DFT results

oxygen interstitial (O_i) in a-In-Ga-Zn-O with In:Ga:Zn = 1:3:6, mean of the values at the individual sites by HISS (remark: a learned potential made the glass; not checked against measurements; it may sooner change its charge at most sites; a lower hop is often missed) => lowest single-hop barrier (charge 0, the O-O bond passes to another pair of O) 1.80 eV
indium gallium zinc oxide (R3m), Mg_In defect, ordered model, q = +1 by r2SCAN + T-matrix (remark: not checked against measurements; the defect's scattering is probably a little low; a charged defect's resonance can depend on the cell's size; the real, disordered material conducts heat much less well) => lowest resonant phonon-scattering frequency, sharp or broad, from the scattering phase shifts 2.4 THz
gaseous VCl2(NHtBu), name: (tert-butylamido)dichlorovanadium by ωB97M-V//ωB97X-D3(BJ) (remark: not checked against measurements) => IE_ad 8.13 eV
monoclinic zirconia, Ca_Zr-N_O, charge +3, at a 3-fold site of O, C1 symmetry, local vibrational mode: the highest of 3, mainly a stretch of O-N by HSE06 at r2SCAN's lattice (remark: its lab check passed, but had no case like this; the structure may be metastable in r2SCAN) => harmonic wavenumber ν̃ 1504 cm^-1
Cu(iPr-amd) + NH2 → Cu(CH3CH(CH3)NC(CH3)NC(CH3)CH3) + NH3 (gas-phase abstraction), iPr-amd: N,N'-diisopropylacetamidinate by PW6B95-D3(BJ)//ωB97X-D3(BJ) (remark: the same calculation in ωB97M-V missed its lab check on transition metals' reaction enthalpies) => H(products) − H(reactants) at 298 K -118.5 kJ mol⁻¹
IrO2 (P42/mnm), interstitial C, most stable site, C takes a site of O and pushes that atom out, C next to 1 O, host O displaced off the lattice sites by DFT (r2SCAN) (remark: rough, from a coarse k-mesh) => defect relaxation volume 7.5 Å^3
baddeleyite-type hafnium oxide, F_O-La_Hf, charge -1, spin 1/2, on the O site with 3 Hf at a mean 2.08 Å, about C1 symmetry, nucleus: F with 2 Hf at 2.12 to 2.20 Å, 1 La at 2.34 Å and 1 O at 2.42 Å, part of the defect, 2.12 Å from the atom with the most spin by DD-PBE0 on HSE06 geometries (remark: this charge is never the stable one) => a_iso(¹⁹F) 13.3 MHz, ¹⁹F dipolar hyperfine coupling T (A∥ = A_iso + 2T) 6.24 MHz, spin density integrated over the atom's Voronoi cell 0.011 electrons
amorphous In-Ga oxide (In:Ga = 1:2), O atom (bonded to 2 In and 1 Ga at 1.92 to 2.15 Å), defect-free, quenched sample 7 by DFT (r2SCAN) (remark: such values missed their lab check; a learned potential made the glass) => C_Q(¹⁷O) 4.22 MHz, quadrupolar asymmetry parameter η_Q 0.64
4H-SiC (P63mc), P on C's site next to interstitial O, 4H polytype, charge 0, spin 1/2, on the quasi-cubic site of C, about C1 symmetry, nucleus: P with 1 O at 1.56 Å and 3 Si at 2.11 to 2.14 Å, part of the defect, 2.91 Å from the atom with the most spin by r2SCAN on HSE06 geometries (remark: this charge is never the stable one; probably depends on the cell's size; sensitive to the k-mesh; the isotropic part lacks core polarization) => isotropic hfcc a(³¹P) 110 MHz, ³¹P anisotropic hyperfine coupling constant b (A∥ = a + 2b) 19.2 MHz
the reaction SiCl4* → SiCl3* + Cl* on Si-terminated tetragonal MoSi2(112) precovered with 2.4 (CH3)3CN per nm², 1.65 nm² cell by harmonic transition-state theory on RPBE//rev-vdW-DF2 (remark: the barrier may be too high, as the path starts above the reactants' lowest state; the surface itself rearranges; the layer rearranges into a higher form than its reference, and a lower one may exist; the barrier may be too low, as DFT didn't follow the whole path; may be too fast, as any rise to the separated fragments isn't counted) => log10 of the reactive uptake coefficient at 300 °C, excluding site blocking by the layer -21.8
shorted metal-ferroelectric-metal structure of Pca2_1 Hf0.5Zr0.5O2(001) with Rh(111) as top and bottom electrodes, single-domain ordered-alloy film of 8 cation layers, abrupt interfaces, fcc-Rh coherently strained to the film, cubic fluorite as the polarization reference by PBEsol on r2SCAN+rVV10 geometries (remark: the same calculation in HSE06 missed its lab check; the electrode is strained by up to 5.4%) => hole Schottky barrier height with polarization pointing toward the interface 1.57 eV
MgO (Fm-3m), Tc on Mg's site, charge 0, spin 1/2, about D4h symmetry, nucleus: O with 5 Mg at 2.07 to 2.12 Å and 1 Tc at 2.15 Å, 2.15 Å from the atom with the most spin, mean of 4 alike by hybrid DFT (HSE06) => a_iso(¹⁷O) -0.70 MHz, A_dip(¹⁷O) (A∥ = A_iso + 2A_dip) -5.92 MHz, ¹⁷O C_Q -2.21 MHz, electric field gradient asymmetry parameter 0.64, spin density integrated over the atom's Voronoi cell 0.039 electrons, net p-electron spin within the atom's projector augmented-wave sphere 0.018 electrons
product adduct in the gas-phase ligand-exchange reaction of AlF3 with In(CH3)3 to give Al(CH3)F2 and In(CH3)2F, calculated as a singlet by ωB97X-D3(BJ) => indium–fluorine distance for the bond that the reaction forms 2.23 Å, Mayer bond order (MBO) of the In–F bond created during the reaction 0.25
chlorine-doped ZnTe (F-43m) with a dopant concentration of 2.8×10²⁰ atoms/cm³ (1.56% of the tellurium replaced), periodically repeated neutral impurity, at the pure host's r2SCAN+rVV10 lattice constants, SOC not included by LAK on r2SCAN geometries (remark: not checked against measurements; the band is ill-defined at some k-points) => doped-to-undoped band velocity ratio at the Fermi surface, corrected for supercell band folding 0.99, Bloch character of the unfolded band at the Fermi energy 96 %, Cl-projected weight of the band at E_F 1.0 %, band weight on replaced host atom (undoped, at FS) 0.7 %
Zn diffusion along the coincidence interface of Rh(111) with O-terminated α-quartz SiO2(0001), surface cell ratio 13:4, misorientation 13.9°, ε1 = -1.5% and ε2 = -1.5% in SiO2 by DFT-PBEsol (remark: the same calculation in r2SCAN missed its lab check; an idealized interface) => energy of the segregated solute minus that at its most stable site in bulk Rh -0.96 eV
borosilicate glass with four B to 15 Si (modelled as Si30B8O72), reaction Si-O + NH3 → Si-NH2 + H-O of one molecule with one Si-O bond, lowest found in a search over such bonds by r2SCAN on r2SCAN+rVV10 geometries (remark: barely checked against measurements; the glass is a bond-switching model; probably about 0.2 eV too low, to judge by coupled cluster on molecules) => energy of the activated complex relative to the free gas and the bare glass 0.53 eV
amorphous In-Ga-Zn oxide (In:Ga:Zn = 2:3:1), O atom (bonded to 2 Ga and 2 Zn at 1.89 to 2.05 Å), defect-free, quenched sample 6 by DFT (r2SCAN) (remark: such values missed their lab check; a learned potential made the glass) => C_Q(¹⁷O) -1.55 MHz, quadrupolar asymmetry parameter η_Q 0.71
Al(CH3)3* → Al(CH3)2* + CH3* on Al-terminated Ni2Al3(10-11) by optB88-vdW//rev-vdW-DF2 (remark: this method puts whole depositions too far uphill) => reaction energy with each species adsorbed separately -0.58 eV
amorphous silicon oxycarbide with 9% C and no H (modelled as Si42C10O64), reaction Si-O + CH3OH → Si-OCH3 + H-O of one molecule with one Si-O bond, at one 1.67 Å bond picked for a low transition state, with the attacked Si bonded to 4 O, and the leaving O to 2 Si at an angle of 158° to the bond by r2SCAN on r2SCAN+rVV10 geometries (remark: barely checked against measurements; the glass is a bond-switching model; other bonds change too; probably about 0.2 eV too low, to judge by coupled cluster on molecules; includes the molecule's move from another atom, where it may react more easily) => E_act with respect to the molecule's most favorable state next to the bond 0.62 eV
Pt(CH3)3Cp adsorbed on Si-terminated PtSi(011) (axes b < a < c) precovered with 17.7 Pt per nm², A = 1.58 nm² by rev-vdW-DF2 (remark: this method missed its lab check on clean surfaces; it binds differently on the clean surface) => adsorption energy difference from the bare surface (positive if weaker) -1.06 eV
clean 2×1-reconstructed Si(001) surface, band of the symmetric Si-Cl stretch of Cl bonded to Si (mixed with the Ge-Si stretch of Si bonded to three Cl and Ge; the higher in wavenumber of 2 such; one mode per cell) at the reacting site after the step SiHCl3(g) → SiCl3* + H* (at the two atoms of one dimer (bare Si and bare Ge)), simulation cell of 2.4 nm² by DFT-PBEsol (remark: the product may have lower forms) => avg. bond length (stretching bonds) 2.057 Å
clean β-Mo2N(001) slab, ordered monolayer of the amine C8H19N (R-NH2 → RNH2*, R = octyl), grafting density 5.54 molecules/nm², 1 per simulation cell by rev-vdW-DF2 (remark: this kind of calculation missed its lab check; r2SCAN+rVV10's magnetism here may be an artefact; such tilts were far too large) => θ_tilt of the chains (vs surface normal) 22 °
H adatom on Al/Ir-terminated IrAl(110) pre-dosed with CH3 at 7.8 nm⁻², A = 1.02 nm² by RPBE//rev-vdW-DF2 (remark: the same calculation in rev-vdW-DF2 missed its lab check on clean surfaces) => formation energy referenced to gas-phase H2 -0.22 eV, adsorption energy difference from the bare surface (positive if weaker) 0.30 eV
HZO (Pc), Ga_Hf-Y_Zr, polar orthorhombic phase, Hf and Zr in alternate (001) planes, charge -1, spin 1/2, about C1 symmetry, nucleus: Hf with 7 O at 2.03 to 2.29 Å, 2.29 Å from the atom with the most spin by PBEsol on HSE06 geometries (remark: this charge is never the stable one; the isotropic part lacks core polarization) => A_iso(¹⁷⁷Hf) -12.8 MHz, dipolar ¹⁷⁷Hf hyperfine coupling constant T (A∥ = a_iso + 2T) -0.33 MHz